{"formula": "TlGa2AlP4", "sg": "Cm", "case": "1.5 GPa", "xc": "DFT-PBEsol", "average volume per atom [A^3/atom]": 21}
{"formula": "BaSrNbTiO6", "sg": "Pmmm", "xc": "DFT (r2SCAN)", "average volume per atom [A^3/atom]": 13}
{"formula": "Na4Ag4SeSTe2", "sg": "I4mm", "case": "+2.4% biaxial strain in the (001) plane", "xc": "DFT-PBEsol", "average volume per atom [A^3/atom]": 23}
{"formula": "AuInO2", "sg": "P6_3/mmc", "case": "uniaxial strain ∥ [11-20]: +1.2%", "xc": "PET-OMat-S (machine-learned potential)", "average volume per atom [A^3/atom]": 15}
{"formula": "BaSrTi2O6", "sg": "Pmm2", "case": "uniaxial strain ∥ [001]: +2.4%", "xc": "SCAN", "average volume per atom [A^3/atom]": 13}
{"formula": "MoAg", "sg": "Cmmm", "xc": "DFT-PBEsol", "average volume per atom [A^3/atom]": 16}
{"formula": "K8LiAlP4", "sg": "C2/m", "case": "biaxial ε_∥ = +1%, (010) plane", "xc": "SevenNet-l3i5 (machine-learned potential)", "average volume per atom [A^3/atom]": 38}
{"formula": "Nb2C", "sg": "Fd-3m", "xc": "DFT-PBEsol", "average volume per atom [A^3/atom]": 14}
{"formula": "GaScBN3", "sg": "P3m1", "xc": "DFT-PBE", "average volume per atom [A^3/atom]": 11}
{"formula": "CdCoO2", "sg": "P-4m2", "case": "uniaxial strain ∥ [110]: -0.5%", "xc": "MACE-MPA-0 (machine-learned potential)", "average volume per atom [A^3/atom]": 14}
{"formula": "SnSiO3", "sg": "Cm", "xc": "SevenNet-l3i5+D3(BJ) (machine-learned potential)", "average volume per atom [A^3/atom]": 13}
{"formula": "AlGaSb2", "sg": "P-4m2", "xc": "DFT-PBE", "average volume per atom [A^3/atom]": 30}
{"formula": "WRuCuAl", "sg": "Pmmm", "case": "7.5 GPa", "xc": "DFT-PBE", "average volume per atom [A^3/atom]": 14}
{"formula": "In2NI", "sg": "P-6m2", "xc": "vdW-DF", "average volume per atom [A^3/atom]": 33}
{"formula": "TiZr3O8", "sg": "I4/mmm", "case": "4 GPa", "xc": "DFT (r2SCAN)", "average volume per atom [A^3/atom]": 10}
{"formula": "Zr2SnGeO8", "sg": "Cmm2", "xc": "PET-MAD-S 1.6 (machine-learned potential)", "average volume per atom [A^3/atom]": 12}